First-principles data

NbW2S3Te2Se (Cm)
functional: r2SCAN+D3(BJ)
formation energy: -0.72 eV/atom

ZrV2SnSe8 (C2), sheet, 1 layer
functional: r2SCAN+D3(BJ)
formation energy: -0.76 eV/atom

HNiOCl (P63mc, #186)
functional: r²SCAN
formation energy: -1.09 eV/atom

SrCuCrAs2 (I-4m2)
functional: r²SCAN
formation energy: -0.68 eV/atom

RbGeVCl6 (P312, #149)
functional: r²SCAN
formation energy: -1.52 eV/atom

copper gallium germanide (Cu4GaGe) (Imma, #74)
functional: r²SCAN
formation energy: 0.00 eV/atom

Ti6ZnTe2 (P-62m)
functional: r²SCAN
formation energy: -0.43 eV/atom

intermetallic Sc4HfAl2 (R-3m, #166)
functional: SOGGA
remark: doubtful: it includes the strain energy of another functional's geometry
formation energy: -0.21 eV/atom

magnesium telluride (R-3m, #166), nanosheet, 1 ML
functional: PET-MAD-S 1.6+D3(BJ) (machine-learned potential)
formation energy: -0.93 eV/atom

PbGe3STe3 (Cm, #8)
functional: PET-OMat-S (machine-learned potential)
formation energy: -0.17 eV/atom

lead magnesium tin sulfide (Pb3Mg2Sn3S8) (Cm, #8)
functional: PET-MAD-S 1.6 (machine-learned potential)
remark: doubtful: it relaxed to a cell whose proportions differ from the given one's by over 8%
formation energy: -0.81 eV/atom

Zn4AgLi3Pd4Ba4 (R3m, #160)
functional: PBEsol
formation energy: -0.38 eV/atom

La4B2O4N (Cm, #8)
functional: PBEsol
formation energy: -2.31 eV/atom

calcium tin telluride (Ca2SnTe3) (Immm, #71)
functional: r²SCAN
formation energy: -1.35 eV/atom

hafnium titanium zirconium oxide (Hf3TiZr4O4) (P3m1, #156)
functional: PBEsol
formation energy: -1.81 eV/atom

Ga2Al5P5As2 (Cm)
functional: HSE06
remark: doubtful: it includes the strain energy of another functional's geometry
formation energy: -0.64 eV/atom

Ge3C2 (Imm2)
functional: HSE06
remark: doubtful: it includes the strain energy of another functional's geometry
formation energy: 0.50 eV/atom

intermetallic Cu8In (Immm, #71)
functional: PET-MAD-S 1.6 (machine-learned potential)
formation energy: 0.02 eV/atom

BaSbSe2F (P21/c)
functional: SevenNet-0+D3(BJ) (machine-learned potential)
formation energy: -1.77 eV/atom

Ga4V8B3C (R3m, #160)
functional: PBEsol
formation energy: -0.42 eV/atom

indium gallium aluminum antimonide (InGaAl3Sb5) (Cm, #8)
functional: BEEF-vdW
remark: doubtful: it includes the strain energy of another functional's geometry
formation energy: -0.13 eV/atom

intermetallic SrAu4CuGa2 (R-3m, #166)
functional: r²SCAN
formation energy: -0.36 eV/atom

Cs2GeBr4ClI (I4mm, #107)
functional: PBEsol
formation energy: -1.29 eV/atom

intermetallic Sc6Ru5Ag (Immm, #71)
functional: r²SCAN
formation energy: -0.58 eV/atom

Bi3Y4PS4 (I-42m, #121)
functional: r2SCAN+D3(BJ)-ATM
formation energy: -1.59 eV/atom

HfMoZr4N6 (Pm)
functional: TPSS
remark: doubtful: it includes the strain energy of another functional's geometry
formation energy: -1.59 eV/atom

intermetallic BaSrPdGa (R3m, #160)
functional: MACE-MPA-0 (machine-learned potential)
formation energy: -0.54 eV/atom

Rh3Pt7 (C2/m)
functional: r2SCAN+SOC
remark: doubtful: it includes the strain energy of another functional's geometry
formation energy: -0.02 eV/atom

lead cadmium zinc selenide (PbCd2ZnSe4) (Cm, #8)
functional: PBEsol
formation energy: -0.48 eV/atom

zirconium titanium nitride (Zr2TiN2) (C2/m, #12)
functional: r2SCAN-L
remark: doubtful: it includes the strain energy of another functional's geometry
formation energy: -1.59 eV/atom

intermetallic Ag8In (I4/mmm, #139)
functional: PBEsol
formation energy: -0.03 eV/atom

niobium tungsten carbide (NbW3C4) (Fmm2, #42)
functional: RPA@r2SCAN
formation energy: -0.21 eV/atom